Calculated properties

DFT (PBEsol) run on CaAl2Si2-type Cd2BaAs2 finished: incompressibility = 52 GPa
PET-MAD-S 1.6 (machine-learned potential) run on ordered Ta0.4Nb0.6C (space group P-6m2) finished: incompressibility = 227 GPa